Computed values

[HISS] interstitial H in amorphous InGaZnO4 (cooled at 3 K/ps), 168-atom sample no. 5, Fermi level at the conduction band minimum, against ½H2 (remark: a learned potential made the glass; not checked against measurements): E_f at the most stable site (q = +1) = -0.46 eV, energy of formation at the most favourable site (charge -1, only the hydride included at -1) = 0.30 eV
[HISS] interstitial H in amorphous In-Ga oxide (In:Ga = 3:1), 180-atom sample no. 1, Fermi level at the conduction band minimum, against ½H2 (remark: a learned potential made the glass; not checked against measurements; includes a lasting rearrangement of the glass): lowest formation energy over all sites for a hydroxyl next to two trapped electrons at charge -1 = -0.68 eV
[DD-PBE0] H interstitial defect in amorphous In2O3, 180-atom sample no. 7, Fermi level at the conduction band minimum, against ½H2 (remark: a learned potential made the glass; not checked against measurements; corrected for the glass's own relaxation): E_f at the most stable site (q = +1) = -1.07 eV
[HSE06 hybrid DFT] H interstitial in amorphous In-Ga-O (In:Ga = 2:1), mean over samples, Fermi level at the conduction band minimum, against ½H2 (remark: a learned potential made the glass; not checked against measurements): E_f at the most stable site (q = +1) = -1.30 eV, energy of formation at the most favourable site (charge -1, only the hydride included at -1) = 0.95 eV